First-principles data

| Compound | System | Theory | Remark | Result |
|---|---|---|---|---|
| breakup of surface-bound (CH3)2NNH2 into adsorbed N(CH3)2 and NH2 fragments on the (0001) face of ruthenium already carrying 4.9 C2H5 per square nanometer | A = 1.02 nm² | harmonic transition-state theory on optB88-vdW//rev-vdW-DF2 | the same calculation in rev-vdW-DF2 missed its lab check on clean surfaces' barriers; the layer has a lower arrangement that the search missed; the barrier may be too high, as the path starts above the reactants' lowest state; the search may have missed a lower arrangement of the layer; may be too fast, as any rise to the separated fragments isn't counted | decadic logarithm of the forward rate coefficient in s⁻¹ at 200 °C 6.3; decadic logarithm of the forward rate coefficient in s⁻¹ at 300 °C 7.3; decadic logarithm of the forward rate coefficient in s⁻¹ at 400 °C 8.0 |
| H2O(a) → OH(a) + H(a) on the Mo(321) surface with a preadsorbed iodine density of 6.3 atoms/nm² | A = 1.11 nm² | harmonic transition-state theory on optB88-vdW//rev-vdW-DF2 | the same calculation in rev-vdW-DF2 missed its lab check on clean surfaces' barriers | decadic logarithm of the forward rate coefficient in s⁻¹ at 200 °C 9.1; decadic logarithm of the forward rate coefficient in s⁻¹ at 300 °C 9.7; decadic logarithm of the forward rate coefficient in s⁻¹ at 400 °C 10.1; log10 of the reverse rate coefficient in s⁻¹ per surface site at 300 °C, for unit coverages of the reacting species -0.5 |